Calculated properties

With DFT-r2SCAN, we obtain for a substitutional bismuth impurity at the germanium site (BiGe) in gamma-magnesium orthogermanate (1 of 8 replaced) a substitution energy E_sub of 3.52 eV.